Calculated properties

[DFT (LDA)] WC-type VN(11-20) slab, 6.8 Å film: WF = 4.45 eV [lab value: VN (Fm-3m): work function 2.75 eV (thermionic emission)]
[DFT (PBEsol)] marcasite-type RuP2(110) slab, 7.7 Å film: WF = 4.87 eV
[DFT (PBE)] ZrN(10-10) slab in P63/mmc, 11.0 Å film: WF = 3.42 eV [lab value: ZrN (Fm-3m): work function 3.9 eV]
[DFT (PBEsol)] HfRu, thin (110)-oriented layer, about 9 Å thick: WF = 4.14 eV
[DFT (PBE)] HfTaN2 in P-6m2, (11-20) surface, 4.6 Å film: WF = 3.95 eV
[DFT (PBE)] NbAs(100) slab in I41md, 5.2 Å film: WF = 4.61 eV
[DFT (LDA)] Sr2CuO2Br2(100) slab in I4/mmm, 8.0 Å film: WF = 5.22 eV
[BLYP] LiNiOS(11-20) slab in P3m1, 7.5 Å film: WF = 3.40 eV
[DFT (PBEsol)] HfZr2N3 in Immm, (001) surface, 9.6 Å film: WF = 2.81 eV
[revPBE] ordered Hf0.5Zr0.5N(010) slab in C2/m, 6.5 Å film: WF = 2.60 eV
[revPBE] Au3Bi(001) slab in Pmmn, 12.3 Å film: WF = 3.97 eV
[DFT (r2SCAN)] ordered Hf0.25Ti0.75, thin (0001)-oriented layer, about 9 Å thick, with In for the outermost Hf (remark: doubtful): WF = 4.40 eV
[rev-vdW-DF2] ZrTiGe2Si2 in F222, (110) surface, 11.0 Å film: WF = 4.09 eV
[DFT (PBEsol)] MnCoPtNi, thin (110)-oriented layer, about 8 Å thick (on the ordered crystal's own axes): WF = 5.03 eV
[PBE+D3] AuCuSb2, (10-10) film, about 11 Å thick, with Pb for the outermost Sb: WF = 3.82 eV
[DFT (PBEsol)] Ge4S2SeTe, neutral vacant germanium site (VGe) (next to 2 S and 1 Te) in a sheet, 32-atom cell: WF = 4.70 eV
[DFT (LDA)] Ag3Zn(010) slab in C2/m, 8.5 Å film: WF = 4.64 eV
[DFT (PBE)] LuS, (001) film, about 11 Å thick, with Zr for the outermost Lu: WF = 3.21 eV
[DFT (PBEsol)] C11b Cr2Al in I4/mmm, (110) surface, 10.3 Å film (remark: doubtful): WF = 4.97 eV
[DFT (LDA)] AuCuAl2(001) slab in P21/m, 6.3 Å film: WF = 4.59 eV
[DFT (PBEsol)] BaPtSi(001) slab in P213, 13.3 Å film: WF = 3.08 eV
[DFT (PBEsol)] orthorhombic PtSi(010) slab, 5.4 Å film: WF = 4.86 eV [lab value: PtSi (Pnma): work function 4.97 eV]
[DFT (PBEsol)] Ga2CO(11-20) slab in P3m1, 6.6 Å film: WF = 5.19 eV
[DFT (PBE)] LiTlGe(10-10) slab in P63mc, 3.9 Å film: WF = 3.62 eV